Within DFT-r2SCAN, the BiRu/a-HfO2 interface (remark: a learned potential made the glass; this method failed a lab check: effective work function on HfO₂) is found to have an effective work function of 4.398 eV.
MoSb on amorphous SiO2 was studied in DFT-r2SCAN (remark: a learned potential made the glass), where its effective work function equals 4.439 eV, its electrode work function (WF) after interface cleavage equals 4.464 eV and its work of separation with slabs frozen at the interface geometry equals 0.023 J/m^2.
the crystalline Zr/a-Al2O3 interface, with 2 O/nm² at the interface was studied in DFT-r2SCAN (remark: a learned potential made the glass; this method failed its lab check), where its effective work function equals 3.477 eV.
the crystalline Ti3W/a-HfO2 interface, with 4.5 O/nm² at the interface was studied in DFT-r2SCAN (remark: a learned potential made the glass; this method failed its lab check), where its effective work function equals 3.729 eV.
the largely disordered La3Zr/a-HfSiO4 interface was studied in DFT-r2SCAN (remark: a learned potential made the glass; this method failed its lab check), where its effective work function equals 3.655 eV.
the crystalline Ti3Pt/a-HfO2 interface, with 2 O/nm² at the interface was studied in DFT-r2SCAN (remark: a learned potential made the glass; this method failed its lab check), where its effective work function equals 3.604 eV.
Within DFT-r2SCAN, crystalline AgPt on amorphous ZrO2 with 7 O/nm² between them (remark: a learned potential made the glass; this method failed its lab check) is found to have an effective work function of 6.249 eV.
the W3Co/a-HfO2 interface was studied in DFT-r2SCAN (remark: a learned potential made the glass; this method failed a lab check: effective work function on HfO₂), where its effective work function equals 3.915 eV.
the largely disordered Au3Hf/a-HfSiO4 interface, with 4.5 O/nm² at the interface was studied in DFT-r2SCAN (remark: a learned potential made the glass; this method failed its lab check), where its effective work function equals 4.791 eV.
the AlSi/a-Al2O3 interface was studied in DFT-r2SCAN (remark: a learned potential made the glass; this method failed a lab check: effective work function on HfO₂), where its effective work function equals 3.846 eV.
Within DFT-r2SCAN, the TaSi3/a-HfO2 interface (remark: a learned potential made the glass; this method failed a lab check: effective work function on HfO₂) is found to have an effective work function of 3.984 eV.
Within DFT-r2SCAN, the largely disordered Tl3Tc/a-HfO2 interface, with 2 O/nm² at the interface (remark: a learned potential made the glass; this method failed its lab check) is found to have an effective work function of 4.414 eV.